Calculated properties

Compound  Space group  Functional  La 5d PDOS at EF (states/eV/La atom)  La 4f PDOS at EF (states/eV/La atom)  Au 5d PDOS at EF (states/eV/Au atom)  In 5s PDOS at EF (states/eV/In atom)  In 5p PDOS at EF (states/eV/In atom)
La4Au3In  Pmm2, #25  r²SCAN  0.98  0.12  0.057  0.034  0.73